compound  symmetry  theory  remark  result
Li2HgSiS2Se2  Fmm2, no. 42  mTASK  doubtful  direction-averaged hole mass mh (harmonic mean) 1.189 m0
Hf2Zr3In  P4/mmm, no. 123  r2SCAN  -  atomic volume 22.8 Å3/atom